- Yb-Gd-In compound YbGd<sub>2</sub>In<sub>3</sub> (space group #164): r2SCAN (remark: doubtful: the cell and its end members may not have kept one structure) energy of mixing from YbIn and GdIn in the Pm-3m structure 4.289 meV/atom